DFT results

We ran r²SCAN on an O atom (bonded to 1 In, 2 Ga and 1 Zn; to 2 Ga and 1 Zn without the defect; 3.82 Å from the defect) at interstitial H (charge -1; as a hydroxyl; nearest metals In at 2.6 Å, In at 2.6 Å, Ga at 2.7 Å, Ga at 2.8 Å and Ga at 3.0 Å) in amorphous multicomponent oxide with In, Ga and Zn cations in a mole ratio of 1:2:1 (remark: such values missed their lab check; a learned potential made the glass; metals trap two of the electrons, and in HSE06 such forms are almost never as stable as charge +1; includes a lasting rearrangement of the glass) and found that its C_Q(¹⁷O) is 2.94 MHz and its asymmetry parameter η of the electric field gradient tensor is 0.64. We ran r2SCAN with semicore states on an O atom (bonded to 2 Ga at 1.75 to 1.79 Å) in amorphous Ga-Zn-O with Ga:Zn = 5:1 (defect-free, quenched sample 4) (remark: such values missed their lab check; a learned potential made the glass; the sign means little, as η is near 1) and found that its C_Q(¹⁷O) is 4.58 MHz. When an O atom (bonded to 2 Ga and 1 Zn; 3.67 Å from the defect) at interstitial H (charge -1; as a hydroxyl; nearest metals Zn at 2.3 Å, Zn at 2.5 Å, Zn at 2.6 Å, Zn at 2.6 Å and Ga at 2.8 Å) in amorphous Ga-Zn-O with Ga:Zn = 1:1 is calculated with LAK on r2SCAN geometries (remark: such values missed their lab check; a learned potential made the glass; metals trap two of the electrons), the C_Q(¹⁷O) is 5.09 MHz. When an O atom (bonded to 3 In and 1 Zn; 3.89 Å from the defect) at interstitial H (charge -1; as a hydroxyl; nearest metals Zn at 2.4 Å, In at 2.5 Å, Zn at 2.8 Å, Zn at 2.8 Å and Zn at 2.9 Å) in amorphous In-Zn oxide (In:Zn = 2:1) is calculated with r²SCAN (remark: such values missed their lab check; a learned potential made the glass; it may ionize in a larger cell; metals trap two of the electrons, and in HSE06 such forms are almost never as stable as charge +1; includes a lasting rearrangement of the glass; the sign means little, as η is near 1), the C_Q(¹⁷O) is 1.93 MHz and the asymmetry parameter η of the electric field gradient tensor is 0.90. When an O atom (bonded to 2 In and 2 Ga; to 1 In and 2 Ga without the defect; 3.08 Å from the defect) at an O vacancy holding one H (charge +1; as H on metal; the missing O was bonded to 2 Ga and 1 Zn; nearest metals Ga at 1.7 Å, Zn at 2.2 Å, Ga at 2.2 Å, Zn at 2.8 Å and Ga at 3.2 Å) in amorphous multicomponent oxide with In, Ga and Zn cations in a mole ratio of 2:3:1 is calculated with HSE06 on r2SCAN geometries (remark: such values missed their lab check; a learned potential made the glass; includes a lasting rearrangement of the glass), the C_Q(¹⁷O) is -2.65 MHz. When an O atom (bonded to 2 Ga and 1 Zn; 3.15 Å from the defect) at an O vacancy holding two H (charge +2; as one H on metal and a hydroxyl; the missing O was bonded to 2 Ga and 1 Zn; nearest metals Ga at 1.8 Å, Ga at 1.9 Å, Zn at 2.6 Å, Zn at 3.2 Å and Ga at 3.4 Å) in amorphous multicomponent oxide with In, Ga and Zn cations in a mole ratio of 1:3:6 is calculated with HSE06 on r2SCAN geometries (remark: such values missed their lab check; a learned potential made the glass), the C_Q(¹⁷O) is 4.38 MHz. When an O atom (bonded to 2 In and 2 Zn; 2.73 Å from the defect) at interstitial H (charge -1; as H on metal; nearest metals Zn at 1.9 Å, In at 1.9 Å, Zn at 2.1 Å, Zn at 2.2 Å and In at 3.4 Å) in amorphous multicomponent oxide with In, Ga and Zn cations in a mole ratio of 2:1:3 is calculated with HSE06 on r2SCAN geometries (remark: such values missed their lab check; a learned potential made the glass; usually not the lowest form at this charge; includes a lasting rearrangement of the glass), the C_Q(¹⁷O) is -2.91 MHz. We ran HSE06 on r2SCAN geometries on an O atom (bonded to 2 Ga and 1 Zn; 2.89 Å from the defect) at an O vacancy holding one H (charge -1; as H on metal; the missing O was bonded to 1 In, 1 Ga and 2 Zn; nearest metals Zn at 1.9 Å, Zn at 2.0 Å, Ga at 2.2 Å, In at 2.2 Å and Ga at 3.4 Å) in amorphous In-Ga-Zn oxide (In:Ga:Zn = 1:4:1) (remark: such values missed their lab check; a learned potential made the glass; metals trap two of the electrons, and in HSE06 such forms are almost never as stable as charge +1; includes a lasting rearrangement of the glass) and found that its C_Q(¹⁷O) is 4.07 MHz. We ran r²SCAN on an O atom (bonded to 1 In, 1 Ga and 1 Zn; 2.97 Å from the defect) at an O vacancy holding one H (charge -1; as H on metal; the missing O was bonded to 4 In; nearest metals In at 2.2 Å, In at 2.3 Å, In at 2.5 Å, In at 2.6 Å and Ga at 3.5 Å) in amorphous In-Ga-Zn oxide (In:Ga:Zn = 3:1:1) (remark: such values missed their lab check; a learned potential made the glass; it may ionize in a larger cell; metals trap two of the electrons, and in HSE06 such forms are almost never as stable as charge +1) and found that its C_Q(¹⁷O) is 6.11 MHz and its asymmetry parameter η of the electric field gradient tensor is 0.20. We ran HSE06 on r2SCAN geometries on an O atom (bonded to 2 In and 2 Ga; 3.36 Å from the defect) at an O vacancy holding one H (charge +1; as H on metal; the missing O was bonded to 1 In and 2 Ga; nearest metals Ga at 1.7 Å, In at 2.1 Å, Ga at 2.3 Å, Ga at 3.2 Å and Ga at 3.4 Å) in amorphous In-Ga-O with In:Ga = 1:5 (remark: such values missed their lab check; a learned potential made the glass) and found that its C_Q(¹⁷O) is 2.81 MHz. When an O atom (bonded to 2 Ga and 1 Zn; 3.32 Å from the defect) at an O vacancy (charge +2; the missing O was bonded to 2 In, 1 Ga and 1 Zn; nearest metals Ga at 2.0 Å, In at 2.1 Å, Zn at 2.2 Å, In at 2.2 Å and In at 3.4 Å) in amorphous multicomponent oxide with In, Ga and Zn cations in a mole ratio of 3:2:1 is calculated with LAK on r2SCAN geometries (remark: such values missed their lab check; a learned potential made the glass), the C_Q(¹⁷O) is 5.27 MHz. We ran HSE06 on r2SCAN geometries on an O atom (bonded to 2 In and 2 Zn; 2.61 Å from the defect) at an O vacancy with one H 3.4 Å away (charge -1; as H on metal; the missing O was bonded to 3 In and 1 Zn; the metals nearest to the vacant site are Zn at 1.6 Å, In at 1.9 Å, In at 1.9 Å, In at 2.8 Å and In at 3.4 Å) in amorphous In-Zn-O with In:Zn = 1:1 (remark: such values missed their lab check; a learned potential made the glass; it may ionize in a larger cell; metals trap two of the electrons, and in HSE06 such forms are almost never as stable as charge +1; the sign means little, as η is near 1) and found that its C_Q(¹⁷O) is 2.93 MHz. When an O atom (bonded to 2 In, 1 Ga and 1 Zn; 3.52 Å from the defect) at interstitial H (charge -1; as H on metal; nearest metals Ga at 1.6 Å, Ga at 1.9 Å, Zn at 3.1 Å, In at 3.1 Å and Ga at 3.4 Å) in amorphous multicomponent oxide with In, Ga and Zn cations in a mole ratio of 2:1:2 is calculated with LAK on r2SCAN geometries (remark: such values missed their lab check; a learned potential made the glass; usually not the lowest form at this charge; includes a lasting rearrangement of the glass), the C_Q(¹⁷O) is 2.35 MHz. When an O atom (of a hydroxyl; neighbours Ga at 1.86 Å (which has 4 O), In at 2.26 Å (5 O); H at 0.986 Å; 0.99 Å from the defect) at interstitial H (charge -1; as a hydroxyl; nearest metals Ga at 2.4 Å, In at 2.7 Å, Ga at 2.8 Å, Ga at 3.1 Å and Ga at 3.2 Å) in amorphous In-Ga-O with In:Ga = 1:2 is calculated with HSE06 on r2SCAN geometries (remark: such values missed their lab check; a learned potential made the glass; metals trap two of the electrons, and in HSE06 such forms are almost never as stable as charge +1; includes a lasting rearrangement of the glass), the C_Q(¹⁷O) is 6.73 MHz and the asymmetry parameter η of the electric field gradient tensor is 0.67. When an O atom (bonded to 3 Ga; 3.03 Å from the defect) at interstitial H (charge -1; as H on metal; nearest metals Ga at 1.6 Å, Zn at 2.5 Å, Zn at 3.0 Å, Zn at 3.1 Å and Zn at 3.2 Å) in amorphous Ga-Zn-O with Ga:Zn = 2:1 is calculated with HSE06 on r2SCAN geometries (remark: such values missed their lab check; a learned potential made the glass; usually not the lowest form at this charge), the C_Q(¹⁷O) is 4.48 MHz. We ran r2SCAN with semicore states on an O atom (bonded to 4 In at 2.12 to 2.38 Å) in amorphous In-Zn-O with In:Zn = 5:1 (defect-free, quenched sample 6) (remark: such values missed their lab check; a learned potential made the glass) and found that its C_Q(¹⁷O) is -2.07 MHz. We ran LAK on r2SCAN geometries on an O atom (bonded to 2 In, 1 Ga and 1 Zn; to 2 In and 1 Ga without the defect; 2.72 Å from the defect) at an O vacancy holding one H (charge -1; as H on metal; the missing O was bonded to 1 In, 1 Ga and 2 Zn; nearest metals Zn at 1.6 Å, Ga at 1.7 Å, Zn at 2.0 Å, In at 2.6 Å and Zn at 3.2 Å) in amorphous multicomponent oxide with In, Ga and Zn cations in a mole ratio of 4:2:3 (remark: such values missed their lab check; a learned potential made the glass; it may ionize in a larger cell; metals trap two of the electrons, and in HSE06 such forms are almost never as stable as charge +1) and found that its C_Q(¹⁷O) is -3.73 MHz. When an O atom (bonded to 2 Ga and 1 Zn; 2.98 Å from the defect) at an O vacancy with one H 4.0 Å away (charge -1; as H on metal; the missing O was bonded to 1 Ga and 2 Zn; the metals nearest to the vacant site are Zn at 1.4 Å, Zn at 1.7 Å, Ga at 2.1 Å, Ga at 3.1 Å and Zn at 3.2 Å) in amorphous Ga-Zn oxide (Ga:Zn = 1:2) is calculated with HSE06 on r2SCAN geometries (remark: such values missed their lab check; a learned potential made the glass; metals trap two of the electrons, and in HSE06 such forms are almost never as stable as charge +1), the C_Q(¹⁷O) is 5.10 MHz. We ran HSE06 on r2SCAN geometries on an O atom (bonded to 3 In and 1 Zn; 3.80 Å from the defect) at an O vacancy (charge +2; the missing O was bonded to 1 In and 4 Zn; nearest metals Zn at 2.0 Å, Zn at 2.1 Å, Zn at 2.3 Å, In at 2.4 Å and Zn at 3.0 Å) in amorphous In-Zn-O with In:Zn = 1:3 (remark: such values missed their lab check; a learned potential made the glass; includes a lasting rearrangement of the glass) and found that its C_Q(¹⁷O) is -1.41 MHz. We ran LAK on r2SCAN geometries on an O atom (bonded to 1 Ga and 2 Zn; 2.76 Å from the defect) at an O vacancy (charge +2; the missing O was bonded to 2 Ga and 1 Zn; nearest metals Ga at 2.1 Å, Zn at 2.6 Å, Zn at 3.0 Å, Ga at 3.3 Å and Zn at 3.4 Å) in amorphous Ga-Zn-O with Ga:Zn = 1:5 (remark: such values missed their lab check; a learned potential made the glass) and found that its C_Q(¹⁷O) is 6.11 MHz. We ran LAK on r2SCAN geometries on an O atom (bonded to 1 In and 2 Ga; 3.78 Å from the defect) at interstitial H (charge +1; as a hydroxyl; nearest metals Zn at 2.5 Å, Zn at 2.5 Å, In at 2.6 Å, In at 2.7 Å and In at 2.8 Å) in amorphous multicomponent oxide with In, Ga and Zn cations in a mole ratio of 1:3:2 (remark: such values missed their lab check; a learned potential made the glass; the sign means little, as η is near 1) and found that its C_Q(¹⁷O) is 2.84 MHz. When an O atom (bonded to 1 In, 1 Ga and 2 Zn; 3.94 Å from the defect) at an O vacancy holding one H (charge +1; as H on metal; the missing O was bonded to 1 In and 2 Zn; nearest metals Zn at 1.9 Å, Zn at 1.9 Å, In at 2.8 Å, Ga at 3.2 Å and Ga at 3.4 Å) in amorphous multicomponent oxide with In, Ga and Zn cations in a mole ratio of 1:1:2 is calculated with LAK on r2SCAN geometries (remark: such values missed their lab check; a learned potential made the glass), the C_Q(¹⁷O) is -2.88 MHz. When an O atom (bonded to 3 In and 1 Zn; 3.89 Å from the defect) at an O vacancy holding one H (charge +1; as H on metal; the missing O was bonded to 4 In; nearest metals In at 2.0 Å, In at 2.5 Å, In at 2.6 Å, In at 3.4 Å and In at 4.2 Å) in amorphous multicomponent oxide with In, Ga and Zn cations in a mole ratio of 10:1:1 is calculated with HSE06 on r2SCAN geometries (remark: such values missed their lab check; a learned potential made the glass), the C_Q(¹⁷O) is -2.55 MHz. We ran r2SCAN with semicore states on an O atom (bonded to 3 Ga at 1.88 to 1.92 Å) in Ga₂O₃ in the amorphous state (defect-free, quenched sample 6) (remark: such values missed their lab check; a learned potential made the glass) and found that its C_Q(¹⁷O) is 6.33 MHz.